Compound & System & Theory & Remark & C_Q(¹⁷O) [MHz] \\
\hline
amorphous InGaZnO4 (cooled at 3 K/ps) & O atom (bonded to 2 In, 1 Ga and 1 Zn; 3.20 Å from the defect) at an O vacancy holding one H (charge +1; as H on metal; the missing O was bonded to 1 Ga and 2 Zn; nearest metals Ga at 1.5 Å, Zn at 2.0 Å, Zn at 2.6 Å, Ga at 2.9 Å and Ga at 2.9 Å) & LAK on r²SCAN geometries & such values missed their lab check; a learned potential made the glass; includes a lasting rearrangement of the glass & 2.05 \\